At the r2SCAN+rVV10//rev-vdW-DF2 level, NHN* dissociation to N2* + H* at the (10-15) surface of ruthenium (remark: the same calculation in rev-vdW-DF2 missed its lab check) shows an energy barrier for the surface reaction from the adsorbed initial state of 1.10 eV.
At the rev-vdW-DF2 level, CH3CH2CH2C* dissociation to CH3CH2CHC* + H* at the (110) surface of molybdenum (remark: this method missed its lab check) shows an energy barrier for the surface reaction from the adsorbed initial state of 0.38 eV.